{"compound": "TiPb₄O₆", "space_group": "Cc", "method": "r2SCAN meta-GGA", "shear modulus [GPa]": 15.7, "Young's modulus [GPa]": 40.6, "Poisson ratio": 0.29, "density [g/cm³]": 7.72, "hydrostatic bulk modulus [GPa]": 31.2, "universal anisotropy index": 0.58}
{"compound": "orthorhombic Ca₂Ge", "method": "r2SCAN meta-GGA", "shear modulus [GPa]": 23.6, "Young's modulus [GPa]": 58.8, "Poisson ratio": 0.24, "density [g/cm³]": 3.04, "hydrostatic bulk modulus [GPa]": 37.5, "universal anisotropy index": 0.26}
{"compound": "AlPt₂Mg₃", "space_group": "Fd3̄m", "method": "r2SCAN meta-GGA", "shear modulus [GPa]": 54.5, "Young's modulus [GPa]": 140, "Poisson ratio": 0.29, "density [g/cm³]": 7.90, "hydrostatic bulk modulus [GPa]": 109, "universal anisotropy index": 0.03}
{"compound": "PdV₁₂Si₃", "space_group": "Pmmm", "method": "r2SCAN meta-GGA", "shear modulus [GPa]": 98.9, "Young's modulus [GPa]": 254, "Poisson ratio": 0.29, "density [g/cm³]": 6.40, "hydrostatic bulk modulus [GPa]": 199, "universal anisotropy index": 0.05}
{"compound": "PdNbTiHf", "space_group": "P4mm", "method": "r2SCAN meta-GGA", "shear modulus [GPa]": 49.9, "Young's modulus [GPa]": 135, "Poisson ratio": 0.35, "density [g/cm³]": 10, "hydrostatic bulk modulus [GPa]": 149, "universal anisotropy index": 0.80}
{"compound": "YF₃", "space_group": "Pm3̄m", "method": "r2SCAN meta-GGA", "shear modulus [GPa]": 30.0, "Young's modulus [GPa]": 79.8, "Poisson ratio": 0.33, "density [g/cm³]": 2.94, "hydrostatic bulk modulus [GPa]": 77.6, "universal anisotropy index": 9.8, "measured": "YF3 (orthorhombic YF3 type, Pnma): density = 5.069 g/cm³ (X-ray density, X-ray diffraction)"}
{"compound": "CuNi₂Cr", "space_group": "P4/mmm", "method": "r2SCAN meta-GGA", "shear modulus [GPa]": 91.8, "Young's modulus [GPa]": 235, "Poisson ratio": 0.28, "density [g/cm³]": 8.62, "hydrostatic bulk modulus [GPa]": 178, "universal anisotropy index": 1.1}
{"compound": "CuSm₂RbS₄", "space_group": "Cmcm", "method": "r2SCAN meta-GGA", "shear modulus [GPa]": 32.0, "Young's modulus [GPa]": 80.6, "Poisson ratio": 0.26, "density [g/cm³]": 4.89, "hydrostatic bulk modulus [GPa]": 55.3, "universal anisotropy index": 0.29}
{"compound": "LiRbCl₂", "space_group": "Cmcm", "method": "r2SCAN+rVV10", "shear modulus [GPa]": 10.6, "Young's modulus [GPa]": 27.4, "Poisson ratio": 0.30, "density [g/cm³]": 2.60, "hydrostatic bulk modulus [GPa]": 22.2, "universal anisotropy index": 1.3}
{"compound": "PdBa₂P₃", "space_group": "P2₁/c", "method": "r2SCAN+rVV10", "shear modulus [GPa]": 30.5, "Young's modulus [GPa]": 78.1, "Poisson ratio": 0.28, "density [g/cm³]": 5.29, "hydrostatic bulk modulus [GPa]": 57.1, "universal anisotropy index": 0.35}
{"compound": "Y₄C₃", "space_group": "I4̄3d", "method": "r2SCAN meta-GGA", "shear modulus [GPa]": 28.2, "Young's modulus [GPa]": 75.9, "Poisson ratio": 0.34, "density [g/cm³]": 5.32, "hydrostatic bulk modulus [GPa]": 81.4, "universal anisotropy index": 0.09}
{"compound": "InKF₄", "space_group": "Pnma", "method": "r2SCAN meta-GGA", "shear modulus [GPa]": 18.4, "Young's modulus [GPa]": 46.2, "Poisson ratio": 0.25, "density [g/cm³]": 3.78, "hydrostatic bulk modulus [GPa]": 30.4, "universal anisotropy index": 1.4}